Computed values

[hybrid DFT (HSE06)] silicon, Cr_i–Ge_Si pair, charge +1, spin 5/2, about C2v symmetry, nucleus: Si with 4 Si at 2.35 to 2.42 Å and 1 Cr at 2.74 Å, 2.74 Å from the atom with the most spin (remark: the isotropic part lacks core polarization): isotropic ²⁹Si hyperfine coupling a = 1.67 MHz, axial ²⁹Si hyperfine coupling b (A∥ = a + 2b) = -1.45 MHz